Simulation summary

| formula | space group | functional | remark | hole effective mass m$_{h}$* harmonically averaged over directions [mₑ] |
|---|---|---|---|---|
| SnSi3O8 | Imm2 | PBE+D3 | - | 1.426 |
| Ga$_{5}$InN$_{6}$ | Cm | LDA | - | 0.458 |
| C$_{2}$N$_{2}$SrTe$_{2}$ | C2/c | GLLB-SC | doubtful | 1.355 |
| S$_{2}$Se$_{5}$Zn$_{7}$ | R3m | LDA | - | 0.273 |